Computed values

1. atomic N adsorbed as a layer on the Sc-terminated (010) face of ScSi, axes c < a < b, 5.2 N atoms/nm²: RPBE on rescaled rev-vdW-DF2 geometries (remark: the same calculation in rev-vdW-DF2 missed its lab check on pure metals) mean adsorption energy per N atom (N taken from gaseous NH3 minus 3/2 H2, negative if exothermic) 0.24 eV
2. a layer of atomic N on the stepped Mo(321) surface, 5.4 N atoms/nm²: BEEF-vdW on rescaled rev-vdW-DF2 geometries (remark: the same calculation in rev-vdW-DF2 missed its lab check on pure metals) mean adsorption energy per N atom (N taken from gaseous NH3 minus 3/2 H2, negative if exothermic) -0.81 eV
3. adsorbed layer of atomic nitrogen on the Si/Ti-terminated TiSi(210) surface, axes b < c < a, 10.3 N atoms/nm²: RPBE on rescaled rev-vdW-DF2 geometries (remark: the same calculation in rev-vdW-DF2 missed its lab check on pure metals; the layer reconstructs the surface, and other reconstructions may be lower; metastable, as a structure with one of the layer's atoms under the surface lies lower) mean adsorption energy per N atom (N taken from gaseous NH3 minus 3/2 H2, negative if exothermic) 0.20 eV
4. layer of atomic N on the Si-terminated tetragonal WSi2(112) surface, 9.7 N atoms/nm²: r2SCAN+rVV10 on rescaled rev-vdW-DF2 geometries (remark: the same calculation in rev-vdW-DF2 missed its lab check on pure metals; the layer reconstructs the surface, and other reconstructions may be lower; metastable, as a structure with one of the layer's atoms under the surface lies lower) mean adsorption energy per N atom (N taken from gaseous NH3 minus 3/2 H2, negative if exothermic) 0.07 eV
5. layer of atomic N on the Si-terminated C49-TiSi2(021) surface, axes a < c < b, 9.8 N atoms/nm²: rev-vdW-DF2 (remark: this method missed its lab check on pure metals; the real surface would probably be partly covered by its own adatoms; the layer reconstructs the surface, and other reconstructions may be lower; metastable, as a structure with one of the layer's atoms under the surface lies lower) mean adsorption energy per N atom (N taken from gaseous NH3 minus 3/2 H2, negative if exothermic) -0.13 eV